harmonic transition-state theory on r2SCAN+rVV10//rev-vdW-DF2 run on the reaction C2H4* → 2 CH2* on Al-terminated θ-CuAl2(001) (remark: the same calculation in rev-vdW-DF2 missed its lab check on barriers; the surface itself rearranges) finished: log₁₀ of the forward rate constant kf (s⁻¹) at 200 °C = -6.3, log₁₀ of the forward rate constant kf (s⁻¹) at 300 °C = -2.9, log₁₀ of the forward rate constant kf (s⁻¹) at 400 °C = -0.4, log₁₀(k_−1/s⁻¹), reverse step, per site with θ = 1 for each reacting adsorbate, T = 300 °C = -11.0, common logarithm of the reaction probability per molecule striking the surface from the gas at 300 °C = -7.3
harmonic transition-state theory on rev-vdW-DF2 run on decomposition of surface-bound CCCHCHO to surface-bound CHCHCC and oxygen adatom on Cu(111) (remark: this method missed its lab check on barriers) finished: log₁₀ of the forward rate constant kf (s⁻¹) at 200 °C = -6.1, log₁₀ of the forward rate constant kf (s⁻¹) at 300 °C = -2.9, log₁₀ of the forward rate constant kf (s⁻¹) at 400 °C = -0.6, log₁₀(k_−1/s⁻¹), reverse step, per site with θ = 1 for each reacting adsorbate, T = 300 °C = 5.3
harmonic transition-state theory on r2SCAN+rVV10//rev-vdW-DF2 run on decomposition of adsorbed Al(CH3CH(CH2)CH3)3I to adsorbed Al(CH3CH(CH2)CH3)2I and adsorbed CH3CH(CH2)CH3 on Al3Ti(110) with Al termination (remark: the same calculation in rev-vdW-DF2 missed its lab check on barriers) finished: log₁₀ of the forward rate constant kf (s⁻¹) at 200 °C = 1.9, log₁₀ of the forward rate constant kf (s⁻¹) at 300 °C = 3.6, log₁₀ of the forward rate constant kf (s⁻¹) at 400 °C = 4.8, log₁₀(k_−1/s⁻¹), reverse step, per site with θ = 1 for each reacting adsorbate, T = 300 °C = 0.0
harmonic transition-state theory on rev-vdW-DF2 run on SiICH2CHCH2_ad → SiCH2CHCH2_ad + I_ad on PtSi (011) (Si-terminated, axes b < a < c) (remark: this method missed its lab check on barriers) finished: log₁₀ of the forward rate constant kf (s⁻¹) at 200 °C = 8.6, log₁₀ of the forward rate constant kf (s⁻¹) at 300 °C = 9.3, log₁₀ of the forward rate constant kf (s⁻¹) at 400 °C = 9.8, log₁₀(k_−1/s⁻¹), reverse step, per site with θ = 1 for each reacting adsorbate, T = 300 °C = 7.0
harmonic transition-state theory on r2SCAN+rVV10//rev-vdW-DF2 run on decomposition of surface-bound CH2CH(C)O to surface-bound CHCH(C)O and hydrogen adatom on Mo(111) (remark: the same calculation in rev-vdW-DF2 missed its lab check on barriers) finished: log₁₀ of the forward rate constant kf (s⁻¹) at 200 °C = 6.4, log₁₀ of the forward rate constant kf (s⁻¹) at 300 °C = 7.5, log₁₀ of the forward rate constant kf (s⁻¹) at 400 °C = 8.3, log₁₀(k_−1/s⁻¹), reverse step, per site with θ = 1 for each reacting adsorbate, T = 300 °C = 3.1
harmonic transition-state theory on r2SCAN+rVV10//rev-vdW-DF2 run on reaction Ni(iPr-amd)* → Ni(CH3CH(CH3)NC(CH3)NC(CH3)CH3)* + H* on Ni-terminated δ-Ni2Si(100) (axes b < a < c), iPr-amd: N,N'-diisopropylacetamidinate (remark: the same calculation in rev-vdW-DF2 missed its lab check on barriers) finished: log₁₀ of the forward rate constant kf (s⁻¹) at 200 °C = 8.6, log₁₀ of the forward rate constant kf (s⁻¹) at 300 °C = 9.5, log₁₀ of the forward rate constant kf (s⁻¹) at 400 °C = 10.2, log₁₀(k_−1/s⁻¹), reverse step, per site with θ = 1 for each reacting adsorbate, T = 300 °C = 8.3
harmonic transition-state theory on optB88-vdW//rev-vdW-DF2 run on decomposition of surface-bound COOH to surface-bound CO2 and hydrogen adatom on Ir(111) (remark: the same calculation in rev-vdW-DF2 missed its lab check on barriers) finished: log₁₀ of the forward rate constant kf (s⁻¹) at 200 °C = 4.0, log₁₀ of the forward rate constant kf (s⁻¹) at 300 °C = 5.6, log₁₀ of the forward rate constant kf (s⁻¹) at 400 °C = 6.7, log₁₀(k_−1/s⁻¹), reverse step, per site with θ = 1 for each reacting adsorbate, T = 300 °C = 3.5
harmonic transition-state theory on optB88-vdW//rev-vdW-DF2 run on decomposition of surface-bound CH3O to surface-bound CH3 and oxygen adatom on Ru(10-15) (remark: the same calculation in rev-vdW-DF2 missed its lab check on barriers) finished: log₁₀ of the forward rate constant kf (s⁻¹) at 200 °C = -1.3, log₁₀ of the forward rate constant kf (s⁻¹) at 300 °C = 1.2, log₁₀ of the forward rate constant kf (s⁻¹) at 400 °C = 3.0, log₁₀(k_−1/s⁻¹), reverse step, per site with θ = 1 for each reacting adsorbate, T = 300 °C = -7.0
harmonic transition-state theory on rev-vdW-DF2 run on H loss from SiH3N(CH3)2* to give SiH2N(CH3)2* and H* on Si-terminated C49-TiSi2(021) (a axis shortest, b axis longest) (remark: this method missed its lab check on barriers; the surface itself rearranges) finished: log₁₀ of the forward rate constant kf (s⁻¹) at 200 °C = 12.7, log₁₀ of the forward rate constant kf (s⁻¹) at 300 °C = 12.8, log₁₀ of the forward rate constant kf (s⁻¹) at 400 °C = 12.9, log₁₀(k_−1/s⁻¹), reverse step, per site with θ = 1 for each reacting adsorbate, T = 300 °C = 9.3, common logarithm of the reaction probability per molecule striking the surface from the gas at 300 °C = 0.0
harmonic transition-state theory on rev-vdW-DF2 run on CH3CHCH* → CH3CCH* + H* on the Si-terminated tetragonal MoSi2(112) surface (remark: this method missed its lab check on barriers; the surface itself rearranges; the saddle is mainly another motion than the bond's breaking) finished: log₁₀ of the forward rate constant kf (s⁻¹) at 200 °C = -3.5, log₁₀ of the forward rate constant kf (s⁻¹) at 300 °C = -1.0, log₁₀ of the forward rate constant kf (s⁻¹) at 400 °C = 0.7, log₁₀(k_−1/s⁻¹), reverse step, per site with θ = 1 for each reacting adsorbate, T = 300 °C = -0.5
harmonic transition-state theory on optB88-vdW//rev-vdW-DF2 run on the reaction Al(CH3CH(CH2)CH3)* + H* → Al* + CH3CH(CH3)CH3* on Al-terminated RuAl(100) (remark: the same calculation in rev-vdW-DF2 missed its lab check on barriers; a lower minimum lies just before the saddle) finished: log₁₀(k1/s⁻¹), forward step, per site with θ = 1 for each adsorbed reactant, T = 200 °C = -1.6, log₁₀(k1/s⁻¹), forward step, per site with θ = 1 for each adsorbed reactant, T = 300 °C = 1.0, log₁₀(k1/s⁻¹), forward step, per site with θ = 1 for each adsorbed reactant, T = 400 °C = 2.8
harmonic transition-state theory on rev-vdW-DF2 run on MoO(HCl)NCl2_ads → MoONCl2_ads + HCl_ads on Mo2N(001) (β phase, Mo/N surface termination) (remark: this method missed its lab check on barriers; the surface itself rearranges; only an estimate, as no saddle converged) finished: log₁₀ of the forward rate constant kf (s⁻¹) at 200 °C = -17.0, log₁₀ of the forward rate constant kf (s⁻¹) at 300 °C = -11.6, log₁₀ of the forward rate constant kf (s⁻¹) at 400 °C = -7.9, log₁₀(k_−1/s⁻¹), reverse step, per site with θ = 1 for each reacting adsorbate, T = 300 °C = -14.4
harmonic transition-state theory on RPBE//rev-vdW-DF2 run on reaction W((CH3)3CN)2(N(CH3)2)2* + H* → W((CH3)3CN)2(N(CH3)2)* + HN(CH3)2* on W(110) finished: log₁₀(k1/s⁻¹), forward step, per site with θ = 1 for each adsorbed reactant, T = 200 °C = 0.7, log₁₀(k1/s⁻¹), forward step, per site with θ = 1 for each adsorbed reactant, T = 300 °C = 3.1, log₁₀(k1/s⁻¹), forward step, per site with θ = 1 for each adsorbed reactant, T = 400 °C = 4.8, log₁₀(k_−1/s⁻¹), reverse step, per site with θ = 1 for each reacting adsorbate, T = 300 °C = -5.2
harmonic transition-state theory on RPBE//rev-vdW-DF2 run on decomposition of chemisorbed or physisorbed AlFI2 to surface-bound AlI2 and F on Al/Ir-terminated IrAl(110) (remark: further bonds break past the saddle) finished: log₁₀ of the forward rate constant kf (s⁻¹) at 200 °C = -1.4, log₁₀ of the forward rate constant kf (s⁻¹) at 300 °C = 1.0, log₁₀ of the forward rate constant kf (s⁻¹) at 400 °C = 2.7, log₁₀(k_−1/s⁻¹), reverse step, per site with θ = 1 for each reacting adsorbate, T = 300 °C = 10.5, common logarithm of the reaction probability per molecule striking the surface from the gas at 300 °C = -0.1
harmonic transition-state theory on r2SCAN+rVV10//rev-vdW-DF2 run on decomposition of chemisorbed or physisorbed CH3CH2CH2CH to surface-bound CH3CH2CH2C and H on Co/Si-terminated CoSi(100) (remark: the same calculation in rev-vdW-DF2 missed its lab check on barriers; the slab's lower magnetic state isn't used) finished: log₁₀ of the forward rate constant kf (s⁻¹) at 200 °C = 6.2, log₁₀ of the forward rate constant kf (s⁻¹) at 300 °C = 7.5, log₁₀ of the forward rate constant kf (s⁻¹) at 400 °C = 8.3, log₁₀(k_−1/s⁻¹), reverse step, per site with θ = 1 for each reacting adsorbate, T = 300 °C = 8.4
harmonic transition-state theory on optB88-vdW//rev-vdW-DF2 run on the reaction CH2CH* → CH2* + CH* on Co(0001) (remark: the same calculation in rev-vdW-DF2 missed its lab check on barriers) finished: log₁₀ of the forward rate constant kf (s⁻¹) at 200 °C = 4.6, log₁₀ of the forward rate constant kf (s⁻¹) at 300 °C = 6.1, log₁₀ of the forward rate constant kf (s⁻¹) at 400 °C = 7.2, log₁₀(k_−1/s⁻¹), reverse step, per site with θ = 1 for each reacting adsorbate, T = 300 °C = 6.2
harmonic transition-state theory on rev-vdW-DF2 run on N,N'-dimethylacetamidinate (Me-amd) dissociation Al(Me-amd)(CH3)2* → Al(CH3)2* + Me-amd* on Al/Rh-terminated RhAl(110), Me-amd: N,N'-dimethylacetamidinate (remark: this method missed its lab check on barriers; only an estimate, as no saddle converged) finished: log₁₀ of the forward rate constant kf (s⁻¹) at 200 °C = 11.8, log₁₀ of the forward rate constant kf (s⁻¹) at 300 °C = 12.0, log₁₀ of the forward rate constant kf (s⁻¹) at 400 °C = 12.2, log₁₀(k_−1/s⁻¹), reverse step, per site with θ = 1 for each reacting adsorbate, T = 300 °C = 11.4, common logarithm of the reaction probability per molecule striking the surface from the gas at 300 °C = 0.0
harmonic transition-state theory on r2SCAN+rVV10//rev-vdW-DF2 run on the reaction CH2C* → CHC* + H* on Rh(111) precovered with 6.0 CO per nm², 1.01 nm² cell (remark: the same calculation in rev-vdW-DF2 missed its lab check on clean surfaces' barriers; the slab's lower magnetic state isn't used) finished: log₁₀ of the forward rate constant kf (s⁻¹) at 200 °C = 0.2, log₁₀ of the forward rate constant kf (s⁻¹) at 300 °C = 2.5, log₁₀ of the forward rate constant kf (s⁻¹) at 400 °C = 4.1, log₁₀(k_−1/s⁻¹), reverse step, per site with θ = 1 for each reacting adsorbate, T = 300 °C = 5.3
harmonic transition-state theory on RPBE//rev-vdW-DF2 run on H2O(ads) → OH(ads) + H(ads) on CoSi2(111) (Si termination, O precoverage 10.8 nm⁻²), 1.12 nm² cell (remark: the surface itself rearranges; the layer rearranges into a lower form than its reference; the layer has a lower arrangement that the search missed; the barrier may be too high, as the path starts above the reactants' lowest state; counts from the reactant's rearranged layer; the top may be too high, as its layer is in a higher form than the reactant's; may include a further rebuilding of the surface; may be too fast, as any rise to the separated fragments isn't counted) finished: log₁₀ of the forward rate constant kf (s⁻¹) at 200 °C = -4.4, log₁₀ of the forward rate constant kf (s⁻¹) at 300 °C = -1.5, log₁₀ of the forward rate constant kf (s⁻¹) at 400 °C = 0.6
harmonic transition-state theory on RPBE//rev-vdW-DF2 run on reaction Ta(CH3NCH2)(N(CH3)2)* → Ta(N(CH3)2)* + CH3NCH2* on Si-terminated TaSi2(10-12) (remark: the saddle has no imaginary mode on a rigid slab; the barrier may be too low, as DFT didn't follow the whole path) finished: log₁₀ of the forward rate constant kf (s⁻¹) at 200 °C = 1.9, log₁₀ of the forward rate constant kf (s⁻¹) at 300 °C = 3.8, log₁₀ of the forward rate constant kf (s⁻¹) at 400 °C = 5.2, log₁₀(k_−1/s⁻¹), reverse step, per site with θ = 1 for each reacting adsorbate, T = 300 °C = 2.6
harmonic transition-state theory on rev-vdW-DF2 run on Me-amd* + CH3OH* → HMe-amd* + CH3O* on the Ni(111) surface, HMe-amd: N,N'-dimethylacetamidine, Me-amd: N,N'-dimethylacetamidinate (remark: this method missed its lab check on barriers) finished: log₁₀(k1/s⁻¹), forward step, per site with θ = 1 for each adsorbed reactant, T = 200 °C = 10.3, log₁₀(k1/s⁻¹), forward step, per site with θ = 1 for each adsorbed reactant, T = 300 °C = 10.4, log₁₀(k1/s⁻¹), forward step, per site with θ = 1 for each adsorbed reactant, T = 400 °C = 10.4, log₁₀(k_−1/s⁻¹), reverse step, per site with θ = 1 for each reacting adsorbate, T = 300 °C = 10.1
harmonic transition-state theory on RPBE//rev-vdW-DF2 run on cyclo[C(CH2CH3)(SiI)CHCHCHCH]* → EtCp* + SiI* on Ni/Si-terminated NiSi(111) finished: log₁₀ of the forward rate constant kf (s⁻¹) at 200 °C = 7.6, log₁₀ of the forward rate constant kf (s⁻¹) at 300 °C = 8.8, log₁₀ of the forward rate constant kf (s⁻¹) at 400 °C = 9.6, log₁₀(k_−1/s⁻¹), reverse step, per site with θ = 1 for each reacting adsorbate, T = 300 °C = -1.8
harmonic transition-state theory on r2SCAN+rVV10//rev-vdW-DF2 run on the reaction CH2C(CH)CH* → CH2CCH* + CH* on Ru/Si-terminated CsCl-type RuSi(110) (remark: the same calculation in rev-vdW-DF2 missed its lab check on barriers) finished: log₁₀ of the forward rate constant kf (s⁻¹) at 200 °C = 1.1, log₁₀ of the forward rate constant kf (s⁻¹) at 300 °C = 3.2, log₁₀ of the forward rate constant kf (s⁻¹) at 400 °C = 4.7, log₁₀(k_−1/s⁻¹), reverse step, per site with θ = 1 for each reacting adsorbate, T = 300 °C = 5.5
harmonic transition-state theory on r2SCAN+rVV10//rev-vdW-DF2 run on scission of CH2NH2* into CHNH2* and H* on γ-TiAl(110) terminated by Al (remark: the same calculation in rev-vdW-DF2 missed its lab check on barriers; the slab's lower magnetic state isn't used) finished: log₁₀ of the forward rate constant kf (s⁻¹) at 200 °C = 4.1, log₁₀ of the forward rate constant kf (s⁻¹) at 300 °C = 5.6, log₁₀ of the forward rate constant kf (s⁻¹) at 400 °C = 6.7, log₁₀(k_−1/s⁻¹), reverse step, per site with θ = 1 for each reacting adsorbate, T = 300 °C = 3.0
harmonic transition-state theory on optB88-vdW//rev-vdW-DF2 run on decomposition of chemisorbed or physisorbed Ti(NH2)I2 to surface-bound Ti(NH2)I and I on N/Ti-terminated TiN(100) (remark: the same calculation in rev-vdW-DF2 missed its lab check on barriers) finished: log₁₀ of the forward rate constant kf (s⁻¹) at 200 °C = 7.0, log₁₀ of the forward rate constant kf (s⁻¹) at 300 °C = 8.0, log₁₀ of the forward rate constant kf (s⁻¹) at 400 °C = 8.6, log₁₀(k_−1/s⁻¹), reverse step, per site with θ = 1 for each reacting adsorbate, T = 300 °C = 12.3
harmonic transition-state theory on rev-vdW-DF2 run on the reaction BO* → B* + O* on Si-terminated MnP-type RhSi(011) (axes b < a < c) (remark: this method missed its lab check on barriers) finished: log₁₀ of the forward rate constant kf (s⁻¹) at 200 °C = -13.7, log₁₀ of the forward rate constant kf (s⁻¹) at 300 °C = -9.0, log₁₀ of the forward rate constant kf (s⁻¹) at 400 °C = -5.7, log₁₀(k_−1/s⁻¹), reverse step, per site with θ = 1 for each reacting adsorbate, T = 300 °C = 11.6
harmonic transition-state theory on rev-vdW-DF2 run on decomposition of chemisorbed or physisorbed AlF2I to surface-bound AlFI and F on Al/Ni-terminated NiAl(110) (remark: this method missed its lab check on barriers; a bond is so stretched that an adsorbate may be little more than its pieces) finished: log₁₀ of the forward rate constant kf (s⁻¹) at 200 °C = 4.3, log₁₀ of the forward rate constant kf (s⁻¹) at 300 °C = 5.7, log₁₀ of the forward rate constant kf (s⁻¹) at 400 °C = 6.7
harmonic transition-state theory on rev-vdW-DF2 run on *CH3NH → *CH2NH + *H on Mo5Si3(110) (Si-terminated) (remark: this method missed its lab check on barriers) finished: log₁₀ of the forward rate constant kf (s⁻¹) at 200 °C = -4.3, log₁₀ of the forward rate constant kf (s⁻¹) at 300 °C = -1.3, log₁₀ of the forward rate constant kf (s⁻¹) at 400 °C = 0.9, log₁₀(k_−1/s⁻¹), reverse step, per site with θ = 1 for each reacting adsorbate, T = 300 °C = -1.4